DFT results

With PBEsol, we obtain for an O vacancy in an m-ZrO$_2$(010) stack contacted on both sides by TiN(001) electrodes (2.0 Å from the electrode's outer plane at interface 1, at a site bonded to 1 Ti + 2 Zr, 9.2×10¹³ per cm²) (remark: one site in one model; not checked against measurements) a defect formation energy at the electrode Fermi level, referenced to O$_2$ molecules of 5.85 eV, a scavenging energy for moving this site's O into an existing N vacancy in the electrode (negative = favourable) of 1.60 eV and an energy cost of taking O from this site to the nearer interface (negative = energy gain) of 0.80 eV.